[r²SCAN+rVV10] MoPt2Se6 (C2/m): a = 19.40 Å, b lattice parameter = 3.672 Å, unit cell dimension c = 5.467 Å, volumetric mass density = 8.185 g/cm3, mean nearest-neighbour (NN) spacing = 2.526 Å, conventional unit cell angle β = 90.16 deg